At the DFT-HSE06 level, NaSrHgBi (space group F-43m) (-3% biaxial strain in the (001) plane) shows a V/N of 29.8 Å³/atom. At the DFT (LDA) level, Pd3FeB4 (space group #25) (spins parallel) shows a V/N of 9.3 Å³/atom.